Computed values

When Sr$_\text{Hf}$–N$_\text{O}$ in monoclinic hafnium oxide (P2$_1$/c) (q = +2, S = 1/2, 3-fold coordinated O site with a mean Hf–O distance of 2.08 Å, approximate C1 symmetry) is calculated with HSE06, the net spin on all the Hf atoms is 0.02 electrons, the net spin on all the N atoms is 0.68 electrons, the net spin on all the O atoms is 0.30 electrons and the net spin on all the Sr atoms is 0.00 electrons.
We ran r²SCAN on HSE06 geometries on Si$_\text{Hf}$–Si$_\text{Hf}$ in HZO (HfZrO$_4$) (Pc) (spin-1/2 center of approximate C1 symmetry in the +1 charge state, polar o-phase, Hf and Zr ordered on alternate (001) planes) (remark: a lower, rearranged state exists) and found that its net spin on all the Hf atoms is 0.00 electrons, its net spin on all the O atoms is 1.03 electrons, its net spin on all the Si atoms is -0.02 electrons and its net spin on all the Zr atoms is -0.01 electrons.